Calculated properties

At the GGA-PBEsol level, Bi2PbZrO6 (Pmm2) shows an enthalpy of formation of -1.7 eV/atom.
At the TPSS level, HfNbTi2Si4 (Pmmm) (remark: doubtful: it includes the strain energy of another functional's geometry) shows an enthalpy of formation of -0.5 eV/atom.
At the PET-OMat-S (machine-learned potential) level, BaCa2As2 (P-3m1) shows an enthalpy of formation of -1.2 eV/atom.
At the LAK level, α-Na2MgPb shows an enthalpy of formation of -0.2 eV/atom.
At the GGA-PBE level, In2Al2PAs3 (R3m) (remark: doubtful: it includes the strain energy of another functional's geometry) shows an enthalpy of formation of -0.3 eV/atom.
According to GGA-PBE, BaPbRu2O6 (Imm2) has an enthalpy of formation of -1.4 eV/atom.
According to GGA-PBE, Na2MgMn3O8 (R-3m) has an enthalpy of formation of -1.9 eV/atom.
At the DFT-LDA level, CdSnS2 (P4mm) (remark: doubtful: it includes the strain energy of another functional's geometry) shows an enthalpy of formation of -0.3 eV/atom.
At the r²SCAN level, Ga6AlSb7 (R3m) (remark: doubtful: it includes the strain energy of another functional's geometry) shows an enthalpy of formation of -0.2 eV/atom.
According to GGA-PBEsol, LiBiHf2O6 (P4/mmm) (remark: doubtful: it includes the strain energy of another functional's geometry) has an enthalpy of formation of -2.5 eV/atom.
At the GGA-PBE level, K2Hg2AsSb (P-6m2) shows an enthalpy of formation of -0.3 eV/atom.
At the GGA-PBEsol level, SiTi (I-4m2) shows an enthalpy of formation of -0.3 eV/atom. Experimentally, SiTi (Pnma) has a formation enthalpy of -39.2 kcal/mol (298 K).
According to BLYP, ZrW3Si4 (Pmm2) (remark: doubtful: it includes the strain energy of another functional's geometry) has an enthalpy of formation of 0.1 eV/atom.
According to GGA-PBEsol, Ti2VC3 (I4/mmm) has an enthalpy of formation of -0.8 eV/atom.
At the RPBE level, Ba3HfO5 (I4/mcm) (remark: doubtful: it includes the strain energy of another functional's geometry) shows an enthalpy of formation of -2.7 eV/atom.
According to GGA-PBEsol, YPb2NbO6 (P4/mmm) has an enthalpy of formation of -2.2 eV/atom.
According to PET-OMat-S (machine-learned potential), Ta3WVC5 (R3m) has an enthalpy of formation of -0.4 eV/atom.
At the GGA-PBEsol level, Sr2RuSnO6 (I4/m) shows an enthalpy of formation of -2.1 eV/atom.
At the PBE+U level, CuMnAs2O7 (C2) shows an enthalpy of formation of -1.6 eV/atom.
According to AM05, HfZr4WN6 (Pm) (remark: doubtful: it includes the strain energy of another functional's geometry) has an enthalpy of formation of -1.7 eV/atom.
According to MACE-MPA-0 (machine-learned potential), NaLiTaNbO6 (R3) has an enthalpy of formation of -2.7 eV/atom.
According to PBE+D3(BJ), SnGeSSe3 (P3m1) has an enthalpy of formation of -0.3 eV/atom.
At the MS2 level, BiVSe4 (P-6m2) (remark: doubtful: it includes the strain energy of another functional's geometry) shows an enthalpy of formation of -0.2 eV/atom.
At the LAK level, SnGeSSe (Pm) (remark: doubtful: it includes the strain energy of another functional's geometry) shows an enthalpy of formation of -0.3 eV/atom.